Simulation summary

Y4ClF3, sheet
functional: DFT (PBEsol)
remark: doubtful
DOS near E_F (about ±0.4 eV): 0.821 states/eV per atom

Ge₅Si₃ (P3m1, #156), neutral antisite Ge on the Si sublattice (site 2 of 3), supercell size: 32 atoms
functional: DFT (PBEsol)
calculated HOMO-LUMO gap: 0.164 eV

AlSc₃ZnMgO₈ (R3m, #160)
functional: DFT (PBEsol)
ΔH_f: -3.09 eV per atom

NiTeSe (P3m1)
functional: DFT-LDA
atomic volume: 19.2 Å3/atom